Within HSE06@PBE, Ga3AlP2As2 in Amm2 (-2.4% strain applied along the [010] axis) is found to have a computed smallest direct gap of 1.728 eV. Si3GeSn2 in Imm2 (+1% biaxial strain in the (001) plane) was studied in GLLB-SC, where its computed smallest direct gap equals 0.425 eV. AlScCl6 in R3 was studied in HSE06, where its computed smallest direct gap equals 5.431 eV. Within HSE06@PBE, RbKAs2F12 in P-1 (biaxially strained by -1.6% in the (001) plane) is found to have a computed smallest direct gap of 7.813 eV.